Calculated properties

- gas-phase reaction SnCl2 + HN(CH3)2 → Sn(N(CH3)2)Cl + HCl: collision-limit rate theory on CCSD(T)//ωB97X-D3(BJ) (remark: the same calculation in ωB97M-V missed its lab check on rates; no saddle was found, and the real rate may be far lower) log10 of an upper bound on the high-pressure-limit rate coefficient in cm³ molecule⁻¹ s⁻¹ at 100 °C -19.1, log10 of an upper bound on the high-pressure-limit rate coefficient in cm³ molecule⁻¹ s⁻¹ at 200 °C -17.2, log10 of an upper bound on the high-pressure-limit rate coefficient in cm³ molecule⁻¹ s⁻¹ at 300 °C -16.0, log10 of an upper bound on the high-pressure-limit rate coefficient in cm³ molecule⁻¹ s⁻¹ at 400 °C -15.2